First-principles data

YOAt (P4/nmm, tetragonal) was studied in r²SCAN+rVV10 shifted to the HSE06 gap, where its RI (long-wavelength limit) equals 2.26, its ε∞ equals 5.11, its refractive index at a wavelength of 589 nm equals 2.35, its long-wavelength birefringence equals 0.151, its Δn at 589 nm equals 0.182 and its Vd equals 19.
AgCrHfSe4 (Imma, orthorhombic) was studied in r2SCAN meta-GGA, where its formation energy per atom equals -0.99 eV atom⁻¹.